DFT results

Crystal  Symmetry  System  Functional  Remark  Result
MgLa2Cu3Zn4  P-4m2, #115  point defect Cu(Zn)⁰ (site 3 of 3), cell size N_atoms = 30  OFR2  doubtful: the cells may differ in a second way, such as a distortion that only some of them made, so their differences needn't come from the stated change  density of states within about 0.4 eV of the Fermi level 0.694 states/eV per atom
(110)-oriented TiTa2 surface  I4/mmm, #139  thickness t = 9.3 Å  PBEsol  -  density of states within about 0.2 eV of the Fermi level 1.484 states/eV per atom
Ag2HgSnSe4  Pmn21, #31  point defect Al(Sn), 1 out of 4  r²SCAN  -  lattice constant a 8.346 Å; lattice constant b 7.488 Å; lattice constant c 7.070 Å; mean distance from the doped site to its 4 nearest neighbours 2.404 Å; change in volume per atom -2.020 %
MgZnGa4O8  R3m  neutral O interstitial, 28-atom cell, from the pure elements  r²SCAN+rVV10  -  formation energy 2.48 eV
CaYAgIn  F-43m, #216  point defect Ag(Ca)⁰, 32-atom supercell, elemental reference states  SCAN+rVV10  doubtful: it includes the strain energy of another functional's geometry  formation energy 1.52 eV
(10-10)-oriented MnNi3Ga2 surface  P-3m1, #164  thickness t = 14.0 Å  PBEsol  -  magnetic moment 0.65 μB per atom
SrPt3P  C2/m, #12  point defect K(Sr), 1 out of 6  r²SCAN  doubtful: the cells may differ in a second way, such as a distortion that only some of them made, so their differences needn't come from the stated change  density of states within about 0.4 eV of the Fermi level 0.326 states/eV per atom
Ti3Ta2NbRu6  I4/mmm  neutral Ru vacancy (next to 2 Nb, 2 Ta and 4 Ti), 24-atom cell  HSE03  -  density of states within about 0.4 eV of the Fermi level 0.475 states/eV per atom
Sc5SiS4  I4/m  -  PET-MAD-S 1.6 (machine-learned potential)  -  bulk modulus 90 GPa
AuZn4Ga  P4/mmm  -  HSE06  -  density of states within about 0.2 eV of the Fermi level 0.174 states/eV per atom
In3Ga5P2Sb6  Pmm2  -  r²SCAN  -  theoretical gap between filled and empty levels 0.082 eV
La2Rh2Pd  P4/mbm  (101) surface, 5.1 Å film  PBEsol  -  density of states within about 0.2 eV of the Fermi level 0.628 states/eV per atom
(010)-oriented Al5P4As surface  Cm, #8  thickness t = 3.9 Å  r²SCAN  -  surface energy 0.79 J/m²
Mo8Ru  I4/mmm  (110) surface, 19.8 Å film  HSE06  -  work function 4.82 eV
Zr2NbSe6  C2/m, #12  -  r²SCAN+D3(BJ)  -  lattice constant a 16.53 Å; lattice constant b 3.675 Å; lattice constant c 7.639 Å; density 5.580 g/cm³; mean distance to the nearest neighbour 2.640 Å; β of the conventional cell 106.0 °
W3SnS4Se4  Pm, #6  point defect V(Se)⁰ (site 1 of 4), 24-atom supercell, elemental reference states  PET-MAD-S 1.6 (machine-learned potential)  doubtful: it includes the strain energy of another functional's geometry  formation energy 0.84 eV